{"compound": "Cd3HgZn2Se6", "space_group": "Cm", "system": "neutral Cd vacancy (site 2 of 3), 36-atom cell", "method": "DD-PBE0", "remark": "doubtful", "net spin magnetisation per cell [μ_B]": 2}
{"compound": "Hf2Ta2SSe7", "space_group": "P3m1", "system": "niobium-for-tantalum substitution (next to 3 S and 3 Se), substituted fraction x = 1/6", "method": "HSE06+D3(BJ)", "DOS near E_F (about ±0.4 eV) [states/eV per atom]": 0.299}
{"compound": "MgAl4O7", "space_group": "C2/c", "system": "neutral magnesium monovacancy, calculated in a cell of 48 atoms", "method": "HSE06", "average nearest-neighbor outward relaxation at the defect site [Å]": 0.129, "displacement d_max of the most displaced host atom [Å]": 0.376}
{"compound": "TaW2S4Se2", "space_group": "Cm", "system": "sheet, 1 layer", "method": "HSE06+D3(BJ)", "calculated bandgap [eV]": 0.00}
{"compound": "Ca2AgZn3Sn4", "space_group": "C222", "system": "gallium-for-tin substitution (site 2 of 3), substituted fraction x = 1/12", "method": "r2SCAN+SOC", "remark": "doubtful: it includes the strain energy of another functional's geometry", "substitution energy E_sub [eV]": -0.26}
{"compound": "Ba2BiNbO6", "space_group": "C2/m", "system": "(010) surface, t_film = 12.0 Å", "method": "r2SCAN", "surface energy per unit area [J/m^2]": 0.55}
{"compound": "In2TeSe", "space_group": "P2/m", "method": "rev-vdW-DF2", "compression modulus [GPa]": 23}
{"compound": "AgSn4Sb5", "space_group": "I4/mmm", "system": "neutral silver antisite on the tin site (site 1 of 2), 50-site supercell, all Δμ = 0 relative to the elemental phases", "method": "r2SCAN", "remark": "doubtful: the cells may differ in a second way, such as a distortion that only some of them made, so their differences needn't come from the stated change", "defect formation enthalpy ΔH_f [eV]": 0.25}
{"compound": "Bi2PoSe2", "space_group": "R3m", "method": "vdW-DF-C09", "remark": "doubtful: the gap is so narrow that the bands may be inverted", "electron band mass [m_0]": 0.26}
{"compound": "Ir2Ni4In2C", "space_group": "P4/mmm", "system": "neutral indium antisite on the iridium site, calculated in a cell of 36 atoms", "method": "rev-vdW-DF2", "remark": "doubtful: the average over energy may be far from the value at the Fermi level itself, and can even change the other way", "DOS near E_F (about ±0.4 eV) [states/eV per atom]": 0.490}
{"compound": "MnCo3", "space_group": "R-3m", "system": "(0001) surface, t_film = 3.9 Å", "method": "HSE06", "remark": "doubtful: it includes the strain energy of another functional's geometry", "surface energy per unit area [J/m^2]": 1.30}
{"compound": "Ba3Ti2S7", "space_group": "I4/mmm", "system": "neutral titanium monovacancy, calculated in a cell of 24 atoms", "method": "r2SCAN", "average nearest-neighbor outward relaxation at the defect site [Å]": 0.045, "displacement d_max of the most displaced host atom [Å]": 0.140}
{"compound": "CsK3H4S2Se2", "space_group": "P1", "method": "MS-B86bl", "electron band mass [m_0]": 0.44}
{"compound": "BeZn5S3Se3", "space_group": "Cm", "system": "neutral Be interstitial, 36-atom cell, from the pure elements", "method": "PBEsol+D3", "remark": "doubtful: it includes the strain energy of another functional's geometry", "defect formation enthalpy ΔH_f [eV]": 2.73}
{"compound": "In3P2As", "space_group": "Pmn21", "system": "(100) surface, t_film = 6.3 Å", "method": "LDA", "remark": "doubtful: it includes the strain energy of another functional's geometry", "surface energy per unit area [J/m^2]": 0.80}
{"compound": "Sc8Ru2ZnCu", "space_group": "I4/mmm", "method": "r2SCAN", "mass per unit volume [g/cm^3]": 4.717, "average nearest-neighbor distance [Å]": 2.783, "cell parameter a [Å]": 4.590, "c [Å]": 23.08, "mean nearest-neighbour (NN) distance of zinc for a coordination number of 8 [Å]": 2.817, "mean nearest-neighbour (NN) distance of copper for a coordination number of 8 [Å]": 2.817}
{"compound": "Ti2PdS6", "space_group": "P-1", "system": "sheet, 2 layers", "method": "r2SCAN+D3(BJ)", "ionization potential (IP) [eV]": 5.83}
{"compound": "Ba2Sc2O5", "space_group": "Cm", "system": "fluorine-for-oxygen substitution (4-fold site), substituted fraction x = 1/20", "method": "HSE06", "remark": "doubtful: the cell, or its vacuum, may be too small for this result", "doped-site bond distance d_avg, averaged over the 2 nearest neighbours [Å]": 2.160}
{"compound": "RbGaPH", "space_group": "P3m1", "system": "(11-20) surface, 7.9 Å film", "method": "HSE06", "calculated bandgap [eV]": 2.37}
{"compound": "Zr3IrRh2Zn3", "space_group": "P-62m", "system": "(10-10) surface, t_film = 18.8 Å", "method": "PBEsol", "work function φ [eV]": 4.00}
{"compound": "Ti3CrAl2C2", "space_group": "P3m1", "system": "vanadium-for-titanium substitution (site 3 of 3), substituted fraction x = 1/12", "method": "HSEsol+SOC", "DOS near E_F (about ±0.4 eV) [states/eV per atom]": 0.341}
{"compound": "SrMgAu2Ge2", "space_group": "P-3m1", "system": "(11-20) surface, t_film = 8.9 Å", "method": "LDA", "work function φ [eV]": 4.09}
{"compound": "CuMnNiGeO6", "space_group": "R3", "method": "PET-OMat-S (machine-learned potential)", "remark": "not the ground state", "volume [Å3/atom]": 10.0}
{"compound": "HfZr5In6", "space_group": "Immm", "system": "(001) surface, t_film = 19.8 Å", "method": "HSE06", "DOS near E_F (about ±0.2 eV) [states/eV per atom]": 0.551}
{"compound": "MgAuBiTe3", "space_group": "P21/m", "system": "(100) surface, t_film = 8.4 Å", "method": "PBEsol", "ionization potential (IP) [eV]": 4.04}
{"compound": "LaY2Ir7Cu2", "space_group": "C2/m", "system": "Ca substituting for Y, 1 in 6", "method": "BEEF-vdW", "DOS near E_F (about ±0.4 eV) [states/eV per atom]": 0.739}
{"compound": "Li3Al2GaO6", "space_group": "C2/m", "method": "LDA", "hole conductivity effective mass (directional harmonic mean) [m_0]": 1.331}
{"compound": "layered LiMoO2", "space_group": "R-3m", "system": "(10-10) surface, 6.4 Å film", "method": "PBEsol", "work function φ [eV]": 3.97}
{"compound": "Ti3Pd4Sb4", "space_group": "I-42m", "method": "PET-MAD-S 1.6 (machine-learned potential)", "formation energy [eV per atom]": -0.62}
{"compound": "Y2Se3", "space_group": "Fddd", "system": "(001) surface, 18.1 Å film", "method": "HSE06", "calculated min. direct gap [eV]": 2.428}
{"compound": "SnSiGe2", "space_group": "Pmc21", "system": "neutral germanium monovacancy (site 4 of 4), calculated in a cell of 32 atoms", "method": "r2SCAN", "calculated ε(lowest unoccupied) − ε(highest occupied) [eV]": 0.000}
{"compound": "NaLi2BiBr6", "space_group": "R3", "system": "neutral lithium monovacancy (site 2 of 2), calculated in a cell of 40 atoms", "method": "HSE06", "calculated largest gap near E_F [eV]": 4.157, "calculated ε(lowest unoccupied) − ε(highest occupied) [eV]": 0.000}